DFT results

## the reaction MoO2Cl2* → MoO2Cl* + Cl* on Mo(321) precovered with 16.2 B per nm², 1.11 nm² cell
harmonic transition-state theory on rev-vdW-DF2 results
remark: this method missed its lab check on clean surfaces' barriers; the barrier may be far too high, as the path may not begin at the reactant's lowest pose; the search may have missed a lower arrangement of the layer; may be too fast, as any rise to the separated fragments isn't counted
log10 of the reaction probability per gas-surface collision at 300 °C: 0.0